Computed values

## amorphous B-N-Si (45 at.% N and 5 at.% Si, balance B, mass density 3.477 g cm⁻³)
r²SCAN with HSE06's shift results
remark: a learned potential made the glass; this method failed a lab check: refractive index
real part of the refractive index at 633 nm: 2.414

## amorphous Te$_{0.35}$As$_{0.25}$Se$_{0.25}$Sb$_{0.15}$
r²SCAN with HSE06's shift results
remark: a learned potential made the glass
real part of the refractive index at 1550 nm: 3.889

## amorphous Hf$_{0.62}$La$_{0.38}$O$_{1.81}$
r²SCAN+rVV10 results
remark: a learned potential made the glass
gravimetric density: 8.075 g cm⁻³
Young's modulus of elasticity: 109 GPa
average cation coordination number: 6.46
average distance between bonded atoms: 2.261 Å
formation energy per atom: -3.76 eV atom⁻¹

## amorphous La$_{0.6}$Hf$_{0.4}$O$_{1.7}$
r²SCAN results
remark: a learned potential made the glass
zero-frequency dielectric constant: 23.0

## amorphous Ta$_{0.52}$Pb$_{0.48}$O$_{1.78}$
r²SCAN with HSE06's shift results
remark: a learned potential made the glass
calculated Tauc band gap: 3.91 eV
real part of the refractive index at 633 nm: 2.192

## amorphous S$_{0.48}$As$_{0.27}$Se$_{0.17}$Si$_{0.08}$
r²SCAN+rVV10 results
remark: a learned potential made the glass
gravimetric density: 3.048 g cm⁻³
Young's modulus of elasticity: 11.9 GPa
mean coordination number: 2.42
average distance between bonded atoms: 2.268 Å
formation energy per atom: -0.180 eV atom⁻¹

## amorphous Si$_{0.45}$Mg$_{0.29}$Al$_{0.17}$B$_{0.09}$O$_{1.58}$
r²SCAN with HSE06's shift results
remark: a learned potential made the glass
calculated Tauc band gap: 6.18 eV
real part of the refractive index at 633 nm: 1.566

## amorphous Ge$_{0.5}$S$_{0.31}$As$_{0.19}$
r²SCAN with HSE06's shift results
remark: a learned potential made the glass
real part of the refractive index at 1550 nm: 3.919

## amorphous Si$_{0.65}$K$_{0.16}$Ge$_{0.1}$Mg$_{0.09}$O$_{1.67}$
r²SCAN+rVV10 results
remark: a learned potential made the glass
gravimetric density: 2.491 g cm⁻³
Young's modulus of elasticity: 53.6 GPa
average cation coordination number: 4.56
average distance between bonded atoms: 2.002 Å
formation energy per atom: -2.78 eV atom⁻¹

## amorphous Sb-Te-As-Sn (30 at.% Te, 20 at.% As and 10 at.% Sn, balance Sb)
r²SCAN+rVV10 results
remark: a learned potential made the glass
gravimetric density: 5.974 g cm⁻³
Young's modulus of elasticity: 28.4 GPa
mean coordination number: 2.93
average distance between bonded atoms: 2.840 Å
formation energy per atom: 0.0379 eV atom⁻¹

## amorphous Zr$_{0.72}$Ti$_{0.28}$O$_{x}$
r²SCAN+rVV10 results
remark: a learned potential made the glass
gravimetric density: 5.138 g cm⁻³
Young's modulus of elasticity: 141 GPa
average cation coordination number: 6.45
average distance between bonded atoms: 2.093 Å
formation energy per atom: -3.57 eV atom⁻¹

## amorphous Ti$_{0.37}$La$_{0.36}$Hf$_{0.27}$O$_{1.82}$
r²SCAN results
remark: a learned potential made the glass
zero-frequency dielectric constant: 23.7

## amorphous Hf70Sc30 oxynitride with 50% N
r²SCAN with HSE06's shift results
remark: a learned potential made the glass
calculated Tauc band gap: 3.27 eV
real part of the refractive index at 633 nm: 2.462

## amorphous H45C25Si20O10 at 2.290 g/cm³
r²SCAN+rVV10 results
remark: a learned potential made the glass
Young's modulus of elasticity: 126 GPa
average distance between bonded atoms: 1.776 Å
formation energy per atom: -0.476 eV atom⁻¹
pressure (p): 11 GPa

## amorphous B$_{0.69}$Si$_{0.26}$P$_{0.05}$O$_{1.68}$
r²SCAN results
remark: a learned potential made the glass
zero-frequency dielectric constant: 3.71

## amorphous Zr50Ti28Pb22 oxide
r²SCAN with HSE06's shift results
remark: a learned potential made the glass
calculated Tauc band gap: 3.86 eV
real part of the refractive index at 633 nm: 2.255